Calculated properties

(101) surface of α-cristobalite SiO₂ with 4.9 Q³ silanols per nm², reaction O-H* + BCl3 + pyridine → O-BCl2* + pyridine·HCl (first ligand exchange), 1.63 nm² surface cell by r²SCAN+rVV10 => product bond length r(B–O) for the newly formed bond 1.33 Å
α-Al₂O₃(0001) bearing 15.3 bridging OH per nm² (hydroxylated), reaction O-H* + B(OiPr)3 → O-B(OiPr)2* + iPrOH (first ligand exchange), 1.37 nm² surface cell by r²SCAN+rVV10 => product bond length r(B–O) for the newly formed bond 1.35 Å